Formula & Symmetry & System & Functional & Formation energy per atom [eV/atom] \\
\hline
YIrPtGa$_{2}$ & P4/nmm, #129 & non-spin-polarized & DFT-PBE & -0.81 \\
Cr$_{2}$Ru$_{2}$C & P-3m1, #164 & - & DFT-PBE & -0.03 \\
Rb$_{3}$LiBe$_{4}$As$_{4}$ & Cm, #8 & - & r2SCAN+rVV10 & -0.51 \\
Co$_{5}$Al$_{3}$O$_{12}$ & Pc, #7 & - & DFT (r2SCAN) & -2.06 \\
Ca$_{6}$WMoO$_{12}$ & R-3, #148 & - & DFT (r2SCAN) & -3.00 \\
Co$_{3}$GaSn$_{2}$ & P6/mmm, #191 & - & DFT (r2SCAN) & 0.01 \\
YPdSb & P63mc & - & DFT (r2SCAN) & -1.19 \\
Sr$_{2}$VWO$_{6}$ & I4/m, #87 & - & DFT (r2SCAN) & -2.92 \\
Ba5IrGe2 & Fmmm & - & DFT (r2SCAN) & -0.50 \\
Ca$_{2}$Hg$_{2}$FeO$_{5}$ & R-3m, #166 & - & DFT-PBEsol & -1.69 \\
LaPtH$_{6}$ & R-3m, #166 & - & DFT (r2SCAN) & -0.42 \\
germanium ditelluride & I-42d, #122 & - & r2SCAN+rVV10 & -0.02 \\